DFT results

Formula	Space group	Functional	Plasma energy [eV]	RMS Fermi velocity [×10⁵ m/s]	Electrical resistivity times electron MFP [×10⁻¹⁶ Ω m²]	Smallest intraband plasma frequency [eV]	Largest principal plasma frequency [eV]	Product of bulk resistivity and mean free path (ρ_0λ) along the optimal axis [×10⁻¹⁶ Ω m²]
SbSe6Ti2	C2/m	r²SCAN+rVV10	1.86	3.70	55.3	0.58	2.53	31.9